Computed values

Task: estimate the r²SCAN+rVV10 result for a vacuum-separated HfO2 (112) slab containing 8 cation planes and constructed from the tetragonal structure (space group P42/nmc) (both surfaces with 2 × (2 F in place of one O) per 36 Å² cell each, indexed to a 3.6 Å × 3.6 Å × 5.2 Å cell) (remark: not checked against measurements; the bare film is only metastable; it may have no barrier to the lower form; only metastable).
Answer: energy change from the bare film (per O replaced by 2 F, taking up HF and giving off H2O, negative if favorable) -2.907 eV and change in ionisation energy from the bare film (from the bulk band edge, mean of both faces) 3.29 eV

Task: estimate the r²SCAN+rVV10 result for a slab model of the orthorhombic Pbcn ZrO2 (100) surface (free-standing, 6 cation layers) (Miller indices referred to a 5.0 × 5.6 × 5.2 Å cell, 1 HF adsorbed per 29 Å² surface cell on each side) (remark: not checked against measurements; the Pbcn crystal isn't quite a minimum; the bare film is only metastable).
Answer: energy change from the bare film (per HF taken up, negative if favorable) -2.914 eV

Task: estimate the r²SCAN+rVV10 result for a vacuum-separated Hf0.5Zr0.5O2 (101) slab containing 5 cation planes and constructed from the tetragonal structure (space group P42/nmc) (indices defined for lattice constants 3.6, 3.6, 5.2 Å, hafnium and zirconium occupying alternate planes, double-sided adsorption with 3 NH3 per side in a 45 Å² cell) (remark: not checked against measurements; the bare film is only metastable; it may have no barrier to the lower form; only metastable).
Answer: energy change from the bare film (per NH3 taken up, negative if favorable) -1.037 eV